Calculated properties

* Li4AgAu3Te4 (space group C2/m): PBEsol (remark: without LO-TO splitting) highest phonon wavenumber at q = 0 (without LO–TO splitting) 301 cm-1
* rhombohedral SrZn3 (space group R-3m): vdW-DF-cx formation enthalpy -0.20 eV atom⁻¹